{"formula": "ordered In0.6Al0.4P0.6Sb0.4", "sg": "R3m, #160", "case": "(11-20)-oriented surface, 4.2 Å film", "xc": "PBEsol", "surface energy γ [J/m²]": 0.47}
{"formula": "TaTlF6", "sg": "R-3m, #166", "case": "(11-20)-oriented surface, 7.8 Å film", "xc": "MS1", "remark": "doubtful: it includes the strain energy of another functional's geometry", "surface energy γ [J/m²]": 0.05}
{"formula": "Zn3BeSe4", "sg": "R3m, #160", "case": "(11-20)-oriented surface, 9.7 Å film", "xc": "r²SCAN+rVV10", "surface energy γ [J/m²]": 0.53}
{"formula": "InCd2NaS4", "sg": "I-42m, #121", "case": "(100)-oriented surface, 12.1 Å film", "xc": "LDA", "remark": "doubtful: it includes the strain energy of another functional's geometry", "surface energy γ [J/m²]": 0.67}
{"formula": "BaPdZnAl", "sg": "R3m", "case": "(11-20) surface, 8.7 Å film", "xc": "PET-OMAD-S (machine-learned potential)", "surface energy γ [J/m²]": 0.85}
{"formula": "Ag2ClF2", "sg": "Fddd", "case": "(001) surface, 9.5 Å film", "xc": "r2SCAN", "surface energy γ [J/m²]": 0.26}
{"formula": "Sc5Ru4Au", "sg": "P4/mmm", "case": "(110) surface, 9.1 Å film", "xc": "r2SCAN", "surface energy γ [J/m²]": 1.93}
{"formula": "ordered In0.4Al0.6N", "sg": "C2, #5", "case": "(100)-oriented surface, 7.3 Å film", "xc": "N12", "remark": "doubtful: it includes the strain energy of another functional's geometry", "surface energy γ [J/m²]": 2.51}
{"formula": "YScPt2", "sg": "Fm-3m", "case": "(110) surface, 4.8 Å film", "xc": "r2SCAN", "surface energy γ [J/m²]": 1.05}
{"formula": "Pd3PtMg2", "sg": "Cmmm, #65", "case": "(010)-oriented surface, 6.1 Å film", "xc": "r2SCAN", "surface energy γ [J/m²]": 1.47}
{"formula": "NiFeHf6", "sg": "I4/mmm, #139", "case": "(100)-oriented surface, 6.7 Å film", "xc": "PBEsol", "surface energy γ [J/m²]": 1.90}
{"formula": "CaC2-type CeC2", "case": "(110)-oriented surface, 7.9 Å film", "xc": "r2SCAN", "surface energy γ [J/m²]": 0.82}